Calculated properties

[RPBE ΔSCF on r²SCAN+rVV10 geometries] clean (111) surface of copper, surface Cu atom (bonded to 9 Cu, and to F of the adsorbate; 0.1 Å above the adsorbate-free surface's top heavy atom; one of 6 alike) beside intact adsorbed IF5, coverage 1.14 per nm² (remark: its lab check passed, but had no case like this; partly dissociated, with a bond stretched by over 18%): Cu 2p3/2 core-level binding energy (CLBE, Fermi-level reference, aligned to one measured peak) = 932.40 eV, ΔEB(Cu 2p3/2) relative to the substrate line = -0.41 eV
[HSE06 (partly with r²SCAN force constants) + T-matrix and Boltzmann transport] wurtzite AlN [P63mc], La on Al's site, neutral, 1e20 defects/cm³, averaged over directions (remark: the same calculation in r2SCAN missed its lab check; from a small supercell, whose images affect the defect strongly): phonon thermal conductivity degradation (T = 300 K) = 69 %, thermal resistivity increment ΔW (300 K) = 6.4 m K/kW